Calculated properties

DFT (PBEsol) predicts that Hf2Zr2S4TeSe3 (P1) has a mean separation ⟨d⟩ between tellurium and its 2 closest neighbors of 2.732 Å.